Computed values

anti-Th3P4-type La₄Sb₃
functional: r²SCAN
magnetic moment: 0.00 Bohr magnetons per atom

Hf3 O13 Pb4 Te1 (No. 160)
functional: HSE
magnetic moment: 0.00 Bohr magnetons per atom

Ag2 C2 O6 Zn1 (No. 148)
functional: r²SCAN+rVV10
magnetic moment: 0.00 Bohr magnetons per atom

K6 Pd1 Sn2 (No. 166)
functional: r²SCAN
magnetic moment: 0.00 Bohr magnetons per atom